compound & system & theory & remark & result \\
\hline
surface obtained by adsorbing 6.0 HCl per nm² on bare a-InGaZnO₄ & in-plane supercell area: 1.16 nm2 & r²SCAN+rVV10 & a rebuilt layer, which a real surface needn't reach; one patch of a glass that a learned potential made & shift of the vacuum level from the unmodified surface, relative to the potential deep in the slab 0.30 eV \\
CH on Mo(111) & periodic surface cell of 1.2 square nanometres & optB88-vdW//rev-vdW-DF2 & the surface itself rearranges; at best metastable in rev-vdW-DF2 & average formation energy per adsorbate at a coverage of 10.0 nm⁻², relative to gas-phase CH₄ and H₂ 0.86 eV; average formation energy per adsorbate at a coverage of 10.8 nm⁻², relative to gas-phase CH₄ and H₂ 0.96 eV; average formation energy per adsorbate at a coverage of 11.6 nm⁻², relative to gas-phase CH₄ and H₂ 1.02 eV \\